Simulation summary

The (100) surface of AgCu2Sn [Ama2] (8.9 Å film) was studied in PBEsol+D3(BJ) (remark: doubtful: it includes the strain energy of another functional's geometry), where its surface energy equals 1.7 J/m².